DFT results

According to r2SCAN, an O atom (bonded to 2 In and 1 Ga; 2.89 Å from the defect) at interstitial H (charge +1; as a hydroxyl; nearest metals Zn at 2.3 Å, In at 2.5 Å, In at 2.6 Å, Ga at 2.8 Å and Zn at 3.0 Å) in amorphous InGaZnO4 (remark: such values missed their lab check; a learned potential made the glass) has an oxygen-17 quadrupolar coupling C_Q of 3.67 MHz and a quadrupolar asymmetry parameter η<sub>Q</sub> of 0.41.